We ran GGA-PBEsol on yttrium indium gallium nitride (YIn₂GaN₄) (P-42m, no. 111) and found that its Debye temperature (elastic) is 369.6 K.
We ran N12-SX on strontium magnesium phosphide (SrMg₂P₂) (P-3m1, no. 164) (+0.8% strain applied along the [0001] axis) and found that its calculated band gap Eg is 2.10 eV.
We ran HSE06+D3 on TiTeHI (R3m, no. 160) (using the TiSeHI cell parameters) and found that its calculated band gap Eg is 1.34 eV.
When cubic potassium metatantalate (+1% strain applied along the [111] axis) is calculated with PET-OMAD-S (machine-learned potential), the wavenumber of the lowest-lying optical phonon at the Brillouin zone centre (negative if imaginary) is 96.75 cm-1.
We ran AM05 on strontium calcium lead selenide (SrCa₂PbSe₄) (P2/m, no. 10) and found that its ΔHf is -1.63 eV per atom.
We ran DD-r2SCANH on calcium zinc oxide (Ca₄ZnO₅) (I4, no. 79) and found that its calculated band gap Eg is 6.15 eV.
We ran HSE on hafnium tin hydride (Hf₃SnH) (Pm-3m, no. 221) and found that its ΔHf is -0.34 eV per atom.
We ran r²SCAN on scandium aluminum nitride (ScAlN₂) (R-3m, no. 166) (at 2.5 GPa) and found that its wavenumber of the lowest-lying optical phonon at the Brillouin zone centre (negative if imaginary) is 229.2 cm-1, its mean κ_lat (T = 300 K) is 30.24 W/(m K), its lattice thermal conductivity κ⊥ (normal to c) at 300 K is 29.82 W/(m K), its κL,c(300 K) is 31.08 W/(m K) and its isotopically pure lattice thermal conductivity κ_pure at 300 K, averaged over x, y and z is 30.25 W/(m K).
When Cs₄SiGeS₆ (Cm, no. 8) is calculated with GGA-PBEsol, the volume per atom is 32.8 Å³ per atom.
When Pt2Rh3Au4 (Fmm2) is calculated with PET-OMat-S (machine-learned potential), the Voigt–Reuss–Hill shear modulus is 47.77 GPa, the E_Hill is 131.6 GPa, the ω_max(Γ) of the simulation cell is 174.5 cm-1, the mixing energy relative to Pt₅Au₄ and Rh₅Au₄ in the I4/mmm structure is -0.023 meV/atom, the Poisson's ratio from the Hill-averaged bulk and shear moduli is 0.378 and the speed of sound (longitudinal, polycrystalline) is 3.777 km s⁻¹.
When copper manganese arsenide (CuMnAs) (P4/nmm, no. 129) (ε_biax = -3% in the (001) plane, all other strains zero) is calculated with HSE (remark: not the ground state; doubtful: it relaxed to a cell whose proportions differ from the given one's by over 8%), the magnetization M is 1.60 Bohr magnetons per atom.
We ran HSE12 on Ge4Si3C (Pm) (-3.6% biaxial strain in the (100) plane) and found that its calculated band gap Eg is 0.00 eV.
When intermetallic Nb₃TiMo₄ (P4/mmm, no. 123) is calculated with optB86b-vdW, the DOS within ~0.2 eV of EF is 0.933 states/eV per atom.
When AgCuGeS₂Te (Cm, no. 8) is calculated with PET-MAD-S 1.6 (machine-learned potential), the ΔHf is -0.29 eV per atom.
We ran GGA-PBEsol on yttrium scandium tungsten oxide (YSc₅WO₁₂) (P1, no. 1) and found that its ΔHf is -3.37 eV per atom.
We ran rev-vdW-DF2 on barium calcium cadmium telluride (BaCa₃CdTe₅) (Cm, no. 8) and found that its calculated band gap Eg is 1.33 eV.
We ran GGA-PBEsol on intermetallic CsRb₃Au₂Bi₂ (Pm, no. 6) and found that its Voigt–Reuss–Hill shear modulus is 5.36 GPa, its E_Hill is 14.25 GPa, its ω_max(Γ) of the simulation cell is 150.5 cm-1, its Poisson's ratio from the Hill-averaged bulk and shear moduli is 0.329, its speed of sound (longitudinal, polycrystalline) is 1.821 km s⁻¹ and its transverse elastic wave velocity in the polycrystal is 0.919 km s⁻¹.
We ran MACE-MPA-0+D3(BJ) (machine-learned potential) on CdCu₂GeTe₄ (I-42m, no. 121) and found that its wavenumber of the lowest-lying optical phonon at the Brillouin zone centre (negative if imaginary) is 38.85 cm-1.
We ran SCAN+rVV10 on scandium indium aluminum nitride (Sc₂InAl₂N₅) (C2/m, no. 12) and found that its ΔHf is -1.40 eV per atom.
We ran r²SCAN on intermetallic Ru₂PtNi (Cmmm, no. 65) and found that its volume per atom is 13.3 Å³ per atom.
We ran HSE on calcium gadolinium oxide (Ca₂GdO₃) (P-3m1, no. 164) (remark: not the ground state) and found that its DOS within ~0.2 eV of EF is 0.141 states/eV per atom, its spin polarisation near the Fermi level is -0.13 % and its maximum spin magnetic moment on a single atom is 7.066 μB.
When Mg₃BN₃ (magnesium boronitride) (P4/mmm, no. 123) is calculated with mBJ, the CBM effective mass is 0.37 m₀.
We ran optPBE-vdW on rubidium silver telluride (RbAg₃Te₂) (P-3m1, no. 164) (remark: doubtful: it relaxed to a cell whose proportions differ from the given one's by over 8%) and found that its calculated smallest direct gap is 2.100 eV.
We ran r2SCAN-L on CrB-type niobium monoboride and found that its calculated band gap Eg is 0.00 eV. Experimentally, it has a band gap of 0 eV (B_f, a metal, no gap).